Simulation summary

barium hexafluorohafnate (BaHfF6) in R-3, #148, (10-10) face by r²SCAN → surface energy 0.35 J/m2
Be5Si3 in Cmcm, #63, (021) face by r²SCAN (remark: perhaps lowered by a distortion) → surface energy 0.63 J/m2